Calculated properties

formula; symmetry; case; functional; remark; mean electron effective mass [m_e]
GeSe; -; sheet, on the lattice of GeTe; PBE; -; 0.14
ScAlN2; P3m1; on the lattice of InAlN2; PBE; doubtful; 0.89
Cs2AgSbCl6 double perovskite; No. 225; shear strain of +1.8% between the [110] and [001] directions; TPSS; doubtful; 0.36
Hf3Si3N8; P-6; -; BLYP; -; 0.45